DFT results

t-phase HfO2 (P42/nmc) doped with 3.12% Y (cation-site basis) and 1.56% F (anion-site basis), stress-free, one quasi-random Hf31YO63F cell by r2SCAN+rVV10 (remark: not checked against measurements) -> mean optical permittivity 4.71
ZrO2 with the monoclinic P21/c structure and dual cation substitution by Mg (6.25%) and W (6.25%), stress-free, one quasi-random Zr28Mg2W2O64 cell by r2SCAN+rVV10 (remark: not checked against measurements) -> mean optical permittivity 4.94
tetragonal (P42/nmc) Hf0.5Zr0.5O2 with Y on 3.12% of the cation sites and F on 1.56% of the anion sites, stress-free, one quasi-random Zr16Hf15YO63F cell by r2SCAN+rVV10 (remark: not checked against measurements) -> mean optical permittivity 4.88
Sr/W co-doped tetragonal HfO2 (P42/nmc) with 6.25% Sr and 6.25% W on the cation sites, stress-free, one quasi-random Hf28Sr2W2O64 cell by HSE06 (remark: not checked against measurements; the tetragonal cell is distorted, and is tetragonal only on average) -> mean optical permittivity 4.43
Ho-doped tetragonal (P42/nmc) HfO2 with Ho on 18.8% of cation sites and compensating vacancies on 4.69% of O sites, stress-free, one quasi-random Hf26Ho6O61 cell by PBEsol (remark: not checked against measurements; the tetragonal cell is distorted, and is tetragonal only on average; nearer to cubic than to tetragonal) -> mean optical permittivity 4.99
scandium-doped ZrO2 in the polar Pca2_1 phase, Sc on 12.5% of cation sites with compensating V_O on 3.12% of O sites, (001) film at -2% biaxial strain, one quasi-random Zr28Sc4O62 cell by PBEsol (remark: not checked against measurements; the polar phase is strongly distorted) -> mean optical permittivity 5.41
tetragonal (P42/nmc) HfO2 with C on 1.56% of the anion sites and compensating vacancies on 1.56% of the O sites, stress-free, Hf32CO62 cell by HSE06 (remark: not checked against measurements; the tetragonal cell is distorted, and is tetragonal only on average; the cell is held, and may deform if free) -> mean optical permittivity 4.53
polar orthorhombic (Pca21) Hf0.5Zr0.5O2 with Sr on 3.12% of the cation sites and W on 3.12% of the cation sites, stress-free, one quasi-random Hf15Zr15SrWO64 cell by HSE06 (remark: not checked against measurements) -> mean optical permittivity 4.56
t-phase Hf0.5Zr0.5O2 (P42/nmc) doped with 12.5% Ta (cation-site basis) and 6.25% N (anion-site basis), stress-free, one quasi-random Hf14Zr14Ta4O60N4 cell by LDA (remark: not checked against measurements; the tetragonal cell is distorted, and is tetragonal only on average) -> mean optical permittivity 5.72
Sc/Mo co-doped tetragonal ZrO2 (P42/nmc) with 12.5% Sc and 6.25% Mo on the cation sites, stress-free, one quasi-random Zr26Sc4Mo2O64 cell by HSE06 (remark: not checked against measurements) -> mean optical permittivity 4.74
polar orthorhombic (Pca21) ZrO2 with Sc on 6.25% of the cation sites and H on 3.12% of the anion sites, stress-free, one quasi-random Zr30Sc2O62H2 cell by PBEsol (remark: not checked against measurements) -> mean optical permittivity 5.51
praseodymium-doped HfO2 in the polar Pca2_1 phase, Pr on 18.8% of cation sites with compensating V_O on 4.69% of O sites, stress-free, one quasi-random Hf26Pr6O61 cell by LDA (remark: not checked against measurements; the polar phase is strongly distorted) -> mean optical permittivity 5.01